Computed values

Ru3Rh3Co (R3m), Cu substituting for Ru (site 3 of 3), 16.7% Cu by DFT (r2SCAN) → D(E) averaged from about 0.4 eV below to about 0.4 eV above E<sub>F</sub> 1.087 states/eV per atom, spin polarisation of the electronic states near the Fermi level -9.22 %, net μ<sub>spin</sub> per cell 5.384 μ_B, maximum local spin moment 2.173 μ_B
orthorhombic CoIr<sub>3</sub> (Pmmm, #47), ruthenium at the cobalt position, Ru doping level: 12.5% by DFT (r2SCAN) → D(E) averaged from about 0.4 eV below to about 0.4 eV above E<sub>F</sub> 0.964 states/eV per atom, spin polarisation of the electronic states near the Fermi level -7.45 %, net μ<sub>spin</sub> per cell 14.4 μ_B, maximum local spin moment 1.911 μ_B
hexagonal Ni<sub>7</sub>Mo (P-6m2, #187), neutral nickel vacancy (site 1 of 3), 24 atoms/cell by DFT-LDA → D(E) averaged from about 0.4 eV below to about 0.4 eV above E<sub>F</sub> 1.368 states/eV per atom
MnGa4Al (I4/mcm) by hybrid DFT (HSE06) → D(E) averaged from about 0.4 eV below to about 0.4 eV above E<sub>F</sub> 0.309 states/eV per atom, spin polarisation of the electronic states near the Fermi level -43.32 %, maximum local spin moment 3.122 μ_B
tetragonal AlZn<sub>7</sub>Ca<sub>2</sub> (P-4m2, #115) by DFT (PBEsol) → D(E) averaged from about 0.4 eV below to about 0.4 eV above E<sub>F</sub> 0.464 states/eV per atom
tetragonal Al<sub>3</sub>Zn<sub>4</sub>AgY<sub>2</sub> (P-4m2, #115), neutral zinc vacancy (site 3 of 3), 30 atoms/cell by hybrid DFT (HSE06) → D(E) averaged from about 0.4 eV below to about 0.4 eV above E<sub>F</sub> 0.375 states/eV per atom
monoclinic Ru<sub>2</sub>MoZr<sub>3</sub>Si<sub>3</sub> (Cm, #8), niobium at the zirconium position (site 1 of 2), substitution level 1/9 by hybrid DFT (HSE06) → D(E) averaged from about 0.4 eV below to about 0.4 eV above E<sub>F</sub> 0.262 states/eV per atom
L12 Fe3Ni (Pm-3m), neutral Fe-on-Ni antisite, 32-atom cell by DFT (r2SCAN) → D(E) averaged from about 0.4 eV below to about 0.4 eV above E<sub>F</sub> 0.890 states/eV per atom, spin polarisation of the electronic states near the Fermi level -71.66 %, net μ<sub>spin</sub> per cell 74.97 μ_B, maximum local spin moment 2.885 μ_B
PdAgF6 (P-1), O substituting for F (site 1 of 6), 1 in 36 by DFT (r2SCAN) (remark: doubtful: the average over energy may be far from the value at the Fermi level itself, and can even change the other way) → D(E) averaged from about 0.4 eV below to about 0.4 eV above E<sub>F</sub> 0.442 states/eV per atom
Sr2Zn3InAl4 (C222), Ga substituting for Zn (4-fold site), 1 in 9 by BEEF-vdW → D(E) averaged from about 0.4 eV below to about 0.4 eV above E<sub>F</sub> 0.327 states/eV per atom
orthorhombic Al<sub>3</sub>Pt<sub>5</sub> (Pbam, #55), thallium at the aluminum position (next to 2 Al and 10 Pt), substitution level 1/12 by MS1 → D(E) averaged from about 0.4 eV below to about 0.4 eV above E<sub>F</sub> 0.286 states/eV per atom
cubic In<sub>2</sub>La<sub>6</sub>CO (Fm-3m, #225), silicon at the carbon position, substitution level 1/4 by DFT (r2SCAN) → D(E) averaged from about 0.4 eV below to about 0.4 eV above E<sub>F</sub> 0.527 states/eV per atom
orthorhombic ZnCu<sub>2</sub>GeS<sub>2</sub>Te<sub>2</sub> (Fmm2, #42), silicon at the germanium position, substitution level 1/4 by HSEsol → D(E) averaged from about 0.4 eV below to about 0.4 eV above E<sub>F</sub> 0.028 states/eV per atom
monoclinic Al<sub>4</sub>Ag (C2/m, #12) by hybrid DFT (HSE06) → D(E) averaged from about 0.4 eV below to about 0.4 eV above E<sub>F</sub> 0.300 states/eV per atom
Hf5NbPd4Al6 (Amm2) by DFT (r2SCAN) → D(E) averaged from about 0.4 eV below to about 0.4 eV above E<sub>F</sub> 0.533 states/eV per atom
IrPtGe (F-43m), neutral Ge-on-Pt antisite, 24-atom cell by r2SCAN+SOC → D(E) averaged from about 0.4 eV below to about 0.4 eV above E<sub>F</sub> 0.271 states/eV per atom
tetragonal Al<sub>5</sub>IrTi (P4/mmm, #123), silver at the iridium position, substitution level 1/4 by DFT-LDA → D(E) averaged from about 0.4 eV below to about 0.4 eV above E<sub>F</sub> 0.481 states/eV per atom
tetragonal Sn<sub>5</sub>In<sub>2</sub>Ir<sub>5</sub> (I4mm, #107), zinc at the indium position, substitution level 1/6 by DFT (PBEsol) (remark: doubtful: the average over energy may be far from the value at the Fermi level itself, and can even change the other way) → D(E) averaged from about 0.4 eV below to about 0.4 eV above E<sub>F</sub> 0.404 states/eV per atom
trigonal ordered Hf<sub>0.5</sub>Zr<sub>0.5</sub>O (P321, #150) by DFT (r2SCAN) → D(E) averaged from about 0.4 eV below to about 0.4 eV above E<sub>F</sub> 0.042 states/eV per atom, mixing energy relative to ZrO and HfO in the P-62m structure 1.873 meV/atom
rhombohedral ScHCl (R-3m, #166), bismuth at the scandium position, substitution level 1/8 by HSE12s → D(E) averaged from about 0.4 eV below to about 0.4 eV above E<sub>F</sub> 0.081 states/eV per atom
monoclinic HgZnPb<sub>2</sub>Te<sub>4</sub> (P2/m, #10) by DFT (r2SCAN) → D(E) averaged from about 0.4 eV below to about 0.4 eV above E<sub>F</sub> 0.245 states/eV per atom
tetragonal GaPt<sub>6</sub>Y (P4/mmm, #123), palladium at the platinum position (next to 2 Ga, 8 Pt and 2 Y), substitution level 1/24 by hybrid DFT (HSE06) → D(E) averaged from about 0.4 eV below to about 0.4 eV above E<sub>F</sub> 0.483 states/eV per atom
monoclinic Al<sub>7</sub>Cu<sub>5</sub>Zr (C2, #5) by hybrid DFT (HSE06) → D(E) averaged from about 0.4 eV below to about 0.4 eV above E<sub>F</sub> 0.203 states/eV per atom
cubic tetracobalt nitride (Co<sub>4</sub>N) (Pm-3m, #221), zinc at the cobalt position (12-fold site), substitution level 1/32 by DFT (PBEsol) → D(E) averaged from about 0.4 eV below to about 0.4 eV above E<sub>F</sub> 1.140 states/eV per atom, spin polarisation of the electronic states near the Fermi level -67.12 %, net μ<sub>spin</sub> per cell 46.41 μ_B, maximum local spin moment 1.951 μ_B